trigonal Se (P3221, #154) (under biaxial strain of +2% in the (0001) plane) was studied in PBE+D3(BJ) (remark: doubtful), where its static dielectric constant equals 21.5. In experiments on unstrained Se (hexagonal (grey, metallic), P3121), the static permittivity is 8.5 (at 3.3 cm wavelength).
Within LDA, rock-salt PbTe (Fm-3m, #225) (under biaxial strain of -1% in the (001) plane) is found to have an energy relative to the unstrained cell of 2.990 meV/atom and a mean in-plane stress, positive in tension of -1.530 GPa.
Within PBE, AgInO (P-42m, #111) is found to have a density of states within about 0.4 eV of the Fermi level of 0.208 states/eV per atom.
CdMgTe2 (P3m1, #156) was studied in PBE, where its hole mass (harmonic mean over directions) equals 0.317 m_e.
Within PBEsol, PtRe2RuSi2 (Pmn21, #31) (under biaxial strain of +1.6% in the (010) plane) is found to have a lattice constant a of 4.004 Å, a lattice constant b of 5.723 Å, a lattice constant c of 7.203 Å, a density of 14.58 g/cm³, a mean distance to the nearest neighbour of 2.382 Å and a shortest distance from Re to its first shell of neighbours of 2.441 Å.
Eu2Os3Ga10 (P4/mbm) was studied in PBE+U, where its largest spin moment on one atom equals 6.660 μB.
Within PBEsol, AuCu3-type YIn3 (Pm-3m) is found to have a lowest optical phonon at the zone centre (negative if imaginary) of 94.71 cm⁻¹.
GeTi3 (Pm-3n, #223) was studied in PET-OMat-S (machine-learned potential) (remark: without LO-TO splitting), where its highest zone-center phonon equals 313 cm⁻¹.